First-principles data

N occupying the oxygen site in a-InGaZnO4 cooled from the melt at 270 K/ps, O site with bonds of 1.84 Å to Ga, 1.98 and 2.15 Å to Zn and 2.20 Å to In before substitution
functional: HSE06
remark: a learned potential made the glass; not checked against measurements, and a related check on crystals missed; the RPA puts such levels lower in energy; one site in one model
charge-state transition level (+/-) under the CBM: 1.16 eV